The etch step (*O)3SiF + HCl(g) → (*O)2SiClF + *OH (HCl breaking the Si-O back bond) on amorphous SiO2 with 4.1 OH per nm² (at a site where one Si atom starts bonded to F at 1.59, O at 1.60, O at 1.63, O at 1.63 Å, 1.45 nm² cell) was studied in r2SCAN+rVV10 (remark: this method missed its lab check on barriers; one patch of a glass that a learned potential made; one site of one small amorphous model; the reference surface relaxed to a lower form; the surface is metastable, as it has a lower form), where its E$_{a}$ from the adsorbed state equals 1.41 eV, its transition-state energy vs. reactants at infinite separation equals 0.96 eV and its reverse reaction barrier equals 1.52 eV.
Within HSE06-D3(BJ)//r2SCAN+rVV10, the etch step (*Ge)SiF3 + HF(g) → *GeH + SiF4(g) (HF breaking the last Si-Ge back bond; once the site has reacted with 2 HF) on 2×1-reconstructed Si$_{0.5}$Ge$_{0.5}$(100) surface, one H per dimer atom (at a site where one Si atom starts bonded to F at 1.58, F at 1.59, F at 1.59, Ge at 2.37 Å, 1.22 nm² cell) (remark: r2SCAN+rVV10 missed its lab check on barriers; one random arrangement of the alloy) is found to have an E$_{a}$ from the adsorbed state of 1.60 eV, a transition-state energy vs. reactants at infinite separation of 1.37 eV and a reverse activation barrier relative to the adsorbed products of 2.80 eV.
Within HSE06-D3(BJ)//r2SCAN+rVV10 with a ωB97M-V cluster correction, the etch step (*Si)2(*SiCl)SiCl + NH3(g) → (*Si)2(*SiCl)Si(NH2) + HCl(g) (NH3 replacing Cl) on Si(100)-(2×1):Cl with one Cl per dimer atom (1.18 nm² cell) (remark: r2SCAN+rVV10 missed its lab check on barriers; a higher saddle may lie on the way; the saddle covers only a later part of the step) is found to have a reaction barrier relative to the initial structure of the pathway of 0.69 eV, a relative TS energy (separated reactants = 0) of 0.52 eV and an overall E$_{a}$ (max. rise from any state to a later one, incl. desorption) of 0.69 eV.
The reaction SiPh(OMe)3 → SiPh(OMe)2* + OMe* (SiPh(OMe)3 = trimethoxy(phenyl)silane) on a-HfO$_{2}$ with a surface OH coverage of 6.7 per nm² (1.19 nm² cell) was studied in ωB97M-V//r2SCAN+rVV10 (remark: r2SCAN+rVV10 missed its lab check on barriers; a lower path may exist; a proton moves first, over the path's highest saddle; includes a surface proton's move; one patch of a glass that a learned potential made; other bonds change too), where its activation barrier relative to the adsorbed state equals 0.04 eV.
The reaction SiCl2(g) → SiCl2* (addition to dangling bonds; the Si atom bridges the two sites) at an atom of a step's edge and the lower terrace's nearest (bare Si and bare C) on otherwise hydrogen-terminated 4H-SiC(000-1) surface with steps one bilayer high (2.62 nm² cell) was studied in HSE06-D3(BJ)//r2SCAN+rVV10 (remark: r2SCAN+rVV10 missed its lab check on barriers; a barrierless path may exist), where its E$_{a}$ from the adsorbed state equals 0.09 eV, its saddle-point energy relative to the separated reactants equals -1.99 eV and its E$_{a}$,rev equals 2.59 eV.
The reaction SiCl4(g) + H* → SiCl3* + HCl(g) (exchange with a surface group; the two bonds swap partners) at a surface Ge atom on Ge(111)-H surface (1.25 nm² cell) was studied in RPBE//r2SCAN+rVV10 (remark: not checked against measurements), where its E$_{a}$ from the adsorbed state equals 2.61 eV, its saddle-point energy relative to the separated reactants equals 2.77 eV, its E$_{a}$,rev (from adsorbed products) equals 1.93 eV and its effective energy barrier including the desorption step (largest climb from any state to any later state) equals 2.77 eV.
Within rev-vdW-DF2//r2SCAN+rVV10, the etch step (*N)2(*NH)Si(OCH3) + H2O(g) → (*N)2Si(OCH3)(OH)···*NH2 (H2O adding across the Si-N back bond (to *NH)) on (0001) surface of β-Si$_{3}$N$_{4}$ terminated by NH$_{2}$ (6.0 nm⁻²) and NH (6.0 nm⁻²) (1.50 nm² cell) (remark: r2SCAN+rVV10 missed its lab check on barriers) is found to have an E$_{a}$ (from the adsorbed state) of 1.86 eV, a relative TS energy (separated reactants = 0) of 1.38 eV and an E$_{a}$,rev of 0.57 eV.
Within HSE06-D3(BJ)//r2SCAN+rVV10, the reaction O-H* + O-Zr(NMe2)3* → (O)2Zr(NMe2)2* + HNMe2 (later ligand exchange; following O-H* + Zr(NMe2)4 → O-Zr(NMe2)3* + HNMe2; the grafted Zr is bonded to one O and two OH of the surface) on (0001)-oriented α-Al$_{2}$O$_{3}$ with a hydroxylated surface, 15.3 bridge-bonded OH per nm² (1.37 nm² cell) (remark: r2SCAN+rVV10 missed its lab check on barriers) is found to have an activation energy E$_{a}$ of 0.16 eV, an E$_{a}$,rev (from adsorbed products) of 0.24 eV and an effective energy barrier including the desorption step (largest climb from any state to any later state) of 0.77 eV.